Calculated properties

r2SCAN on r2SCAN+rVV10 geometries gives a freestanding Hf₀.₅Zr₀.₅O₂ membrane with (001) faces and 6 cation layers, derived from the polar oIII polymorph (Pca2_1) (polar axis c, Hf and Zr in alternate planes, with 4 H2O taken up on each face and 1 × (H⁺ taken off on the positive face and H⁺ added on the negative face) per 26 Å² cell) (remark: not checked against measurements; rough, as the bare film leaves this phase) a change in total energy per cell when the adsorbate-free film takes up H₂O (negative if stabilizing) of -8.516 eV.
r2SCAN on r2SCAN+rVV10 geometries gives a t-ZrO₂ (100) slab in vacuum (P42/nmc, 8 cation layers) (indexed on a 3.6 × 3.6 × 5.2 Å cell, with 1 × (O replaced by NH) on each face per 37 Å² cell) (remark: not checked against measurements; it may have no barrier to the lower form; rough, as the bare film leaves this phase; only metastable) a substitution energy relative to the clean slab, per O replaced by NH, with NH₃ as reactant and H₂O as by-product (negative if exothermic) of 1.665 eV.
HSE06 on r2SCAN+rVV10 geometries predicts that a free-standing (001) film of 6 cation layers cut from polar orthorhombic (Pca21) HfO2 (polar axis c, 1×2 cell, with 1 × (O²⁻ added on the positive face and O²⁻ taken off on the negative face) per 52 Å² cell) (remark: not checked against measurements; rough, as the bare film leaves this phase) has a formation energy per surface charge pair, referenced to the bare film (negative values are favorable) of 3.222 eV.